Calculated properties

[DFT (PBEsol)] Co4Ga3Ge in P4/mmm, [110] axis strained uniaxially by +0.5%: lowest optical phonon frequency at Γ (imaginary shown as negative) = 74.27 1/cm
[DFT (PBEsol)] CuIn3Sb2Te2 in P-4m2: lowest optical phonon frequency at Γ (imaginary shown as negative) = 33.07 1/cm
[DFT (PBEsol)] TaRu2Al3 in P4mm: lowest optical phonon frequency at Γ (imaginary shown as negative) = 116.1 1/cm, phonon resistivity ρph perpendicular to c at T = 300 K = 37.26 μΩ cm, phonon contribution to the c-axis resistivity at 300 K = 93.53 μΩ cm, e-ph coupling constant = 0.375, mean free path of electrons at 300 K = 5.278 nm
[r2SCAN meta-GGA] Gd3GaO in Pm-3m, [001] axis strained uniaxially by -1.2% (remark: not the ground state): lowest optical phonon frequency at Γ (imaginary shown as negative) = 81.57 1/cm
[r2SCAN meta-GGA] Heusler MnCo2Ge, biaxially strained by -3% in the (001) plane: lowest optical phonon frequency at Γ (imaginary shown as negative) = 219.8 1/cm
[MACE-MPA-0 (machine-learned potential)] WPd4 in I4/m: lowest optical phonon frequency at Γ (imaginary shown as negative) = 95.11 1/cm
[r2SCAN meta-GGA] CuAu-ordered GaAlN2 in P-4m2, at 12 GPa: lowest optical phonon frequency at Γ (imaginary shown as negative) = 272.5 1/cm, average κL at 300 K = 198.8 W/(m·K), lattice thermal conductivity perpendicular to the c axis at 300 K = 218.2 W/(m·K), isotopically pure lattice thermal conductivity κ_pure at 300 K, averaged over x, y and z = 220.2 W/(m·K)
[rVV10] Hf3S2Se2Te2 in P3m1, biaxially strained by -1.5% in the (0001) plane: lowest optical phonon frequency at Γ (imaginary shown as negative) = 16.73 1/cm
[HSE06 hybrid DFT] ordered Cd0.25Hg0.25Zn0.5S in P-42m, shear strain of +5.4% between the [110] and [001] directions: lowest optical phonon frequency at Γ (imaginary shown as negative) = 44.53 1/cm
[HSE06 hybrid DFT] FrYSe2 in R-3m, +0.8% uniaxial strain along [11-20]: lowest optical phonon frequency at Γ (imaginary shown as negative) = 46.12 1/cm
[HSE06 hybrid DFT] WPt2 in Immm, +1% biaxial strain in the (001) plane: lowest optical phonon frequency at Γ (imaginary shown as negative) = 109.3 1/cm
[DFT (PBEsol)] CdZnOS in P4/nmm: lowest optical phonon frequency at Γ (imaginary shown as negative) = -111.7 1/cm